Calculated properties

Compound; Space group; System; Method; Remark; Result
MnI₄; P1̄, no. 2; Fe dopant on a Mn site, 1 in 6; rVV10; doubtful: the moment doesn't fit the electron count, so bands are partly filled on this k-mesh; "net spin moment of the cell 17.25 μB; largest spin moment on one atom 3.154 μB"
tetragonal barium metatitanate; P4mm, no. 99; Sr dopant on a Ba site, 1 in 8; r²SCAN; -; substitution energy -0.16 eV
Au₅Ta; P4/mmm, no. 123; -; r²SCAN; -; volume 17.5 Å³ per atom
Hf₅Ge₄; P6₃/mcm, no. 193; neutral Ge vacancy (8-fold site), 36-atom cell, Ge-rich; N12; -; formation energy 1.22 eV
PbMg₂F₆(101̄1) surface; P3̄1m, no. 162; 10.3 Å film; HSEsol; -; calculated band gap 6.28 eV
CaNbO3; R3c; (11-20) surface, 11.1 Å film; BEEF-vdW; -; work function 3.39 eV
ordered Rb₂Se₀.₅Te₀.₅; R3̄m, no. 166; -; PET-MAD-S 1.6 (machine-learned potential); -; "shear modulus (Hill average) 6.30 GPa; Young's modulus (Hill average) 16.35 GPa; elastic constant C11 21.38 GPa; elastic constant C12 9.24 GPa; elastic constant C13 9.66 GPa; elastic constant C33 21.09 GPa"
Li₂KSbSe₄(100) surface; I4̄2m, no. 121; 10.5 Å film; DFT-LDA; -; electron affinity 4.31 eV
Nb2Cr; I4/mmm; neutral Cr vacancy, 27-atom cell; GGA-PBEsol; -; density of states within about 0.4 eV of the Fermi level 1.048 states/eV per atom
ordered Si₀.₅Ge₀.₂₅Sn₀.₂₅; Pmm2, no. 25; neutral Sn on the Si site (site 2 of 4), 32-atom cell, from the pure elements; r²SCAN; -; formation energy 0.14 eV
Mo₂WSe₄Te₂; Cm, no. 8; isolated sheet, 2 layers; DFT-LDA; doubtful; electron affinity 4.80 eV
AlGa₂Co₃(110) surface; P4/mmm, no. 123; 8.0 Å film; HSE; doubtful: it includes the strain energy of another functional's geometry; surface energy 2.00 J/m²
Sn₅Si₂Ge₇; R3m, no. 160; -; GGA-PBEsol; -; density of states within about 0.4 eV of the Fermi level 0.130 states/eV per atom
CoMn₃; P4/mmm, no. 123; -; vdW-DF-C09; doubtful; net magnetic moment 1.42 μB per atom
Hg₄CdSeTe₄; P1, no. 1; -; Stillinger-Weber (force field); -; "transverse speed of sound in a polycrystal 1.458 km/s; elastic Debye temperature 152.6 K"
CaBa₅; P4/mmm, no. 123; -; r²SCAN; -; formation energy 0.02 eV per atom
Cu₄Ti₂ZrHfSi₈; I4mm, no. 107; -; r²SCAN; -; volume 14.4 Å³ per atom
NiNb₅; -; (010)-cut slab, about 13 Å thick ({110} on the underlying cubic axes); HSE; -; calculated band gap 0.00 eV
Sc17GaB36; R-3m; -; BEEF-vdW; -; density of states within about 0.4 eV of the Fermi level 0.284 states/eV per atom
MoNbTaP₃(010) surface; Cm, no. 8; 8.2 Å film; r2SCAN+SOC; -; density of states within about 0.2 eV of the Fermi level 0.687 states/eV per atom
VCsSe₂(001) surface; C2/c, no. 15; 8.0 Å film; r²SCAN; -; "mean distance to the nearest neighbour 2.697 Å; distance between the film's outermost nuclei 7.307 Å; shortest distance between two atoms 2.253 Å"
BiSbTe3; R3m; sheet, 3 layers; r2SCAN+D4; doubtful; electron affinity 4.44 eV
In₃YLa₂Te₆(010) surface; C2/m, no. 12; 6.7 Å film; HSE; -; "mean distance to the nearest neighbour 3.169 Å; distance between the film's outermost nuclei 4.539 Å; shortest distance between two atoms 3.075 Å"
Ni₆Y₂B; Fm3̄m, no. 225; -; DFT-LDA; doubtful: it includes the strain energy of another functional's geometry; formation energy -0.41 eV per atom